{"compound": "[Sb(C2H3O2)2(OH)(H2O)] in water", "system": "seesaw, singlet, ligand bound by 2 carboxyl O; ligand, in any protonation state: acetate", "method": "ωB97M-V/SMD//B3LYP-D4 with no outer waters", "min. Wiberg BO for Sb–O(carboxyl)": 0.49, "largest Wiberg bond index between Sb and a carboxyl O of the ligand": 0.54, "Wiberg index for the antimony–hydroxide bond": 0.75, "Wiberg index of the antimony–water bond": 0.19}